orthorhombic Rb$_{2}$PbTe$_{2}$ (Ibam) | PET-OMat-S (machine-learned potential) | shear modulus (Hill average): 3.56 GPa | Young's modulus (Hill average): 9.77 GPa | Poisson's ratio (Hill average): 0.372 | longitudinal speed of sound in a polycrystal: 2.011 km/s | transverse speed of sound in a polycrystal: 0.907 km/s | elastic Debye temperature: 83.44 K
tetragonal NpSbSe (P4/nmm) | PET-OMat-S (machine-learned potential) | shear modulus (Hill average): 42.51 GPa | Young's modulus (Hill average): 102.5 GPa | elastic constant C11: 115.5 GPa | elastic constant C12: 67.81 GPa | elastic constant C13: 16.38 GPa | elastic constant C33: 103.4 GPa